Crystal; Space group; Theory; Result
titanium ruthenium selenide Ti3RuSe6; R-3, No. 148; DFT-HSE06; calculated minimum direct band gap 0.26 eV
C4H15N5O5S; P-1, No. 2; r2SCAN+rVV10; CBM effective mass 9.70 m_e
ZrGaSn intermetallic; Cmcm, No. 63; DFT-r2SCAN; "Zr 4d partial density of states at the Fermi level per eV per Zr atom 0.84; Ga 4s partial density of states at the Fermi level per eV per Ga atom 0.047; Ga 4p partial density of states at the Fermi level per eV per Ga atom 0.21; Sn 5s partial density of states at the Fermi level per eV per Sn atom 0.029; Sn 5p partial density of states at the Fermi level per eV per Sn atom 0.23"
Ca2Mn2C2N; C2/m, No. 12; DFT-HSE06; calculated E_gap 0.0 eV
Mg8PtSn2; Immm; DFT-r2SCAN; worst-axis resistivity scaling figure of merit ρ0 × λ 28.8 ×10⁻¹⁶ Ω m²
Sc2Rh5ZnSi2; P4/mbm; DFT-r2SCAN; "R(450 nm) 45 %; R(550 nm) 54 %; R(633 nm) 59 %; R(650 nm) 60 %"
FeCo6 intermetallic; R-3m, No. 166; DFT-r2SCAN; "mean Fe Bader volume 10.7 Å³; mean Co Bader volume 11.2 Å³"
molybdenum indium gallium carbide Mo4InGaC2; P-6m2, No. 187; DFT-r2SCAN; "Mo 4d partial density of states at the Fermi level per eV per Mo atom 0.92; In 5s partial density of states at the Fermi level per eV per In atom 0.094; In 5p partial density of states at the Fermi level per eV per In atom 0.17; Ga 4s partial density of states at the Fermi level per eV per Ga atom 0.082; Ga 4p partial density of states at the Fermi level per eV per Ga atom 0.20; C 2p partial density of states at the Fermi level per eV per C atom 0.12"